DFT (PBEsol) predicts that the (100) surface of Co2ZrSi2 in I4/mmm (5.6 Å film) has a surface energy of 2.86 J/m².

rev-vdW-DF2 gives a 2D sheet of α-MoCl3 (1 layer) a mean distance to the nearest neighbour of 2.403 Å, a height between the outermost atoms of 3.434 Å, a lattice constant a of 6.086 Å and a lattice constant b of 9.608 Å.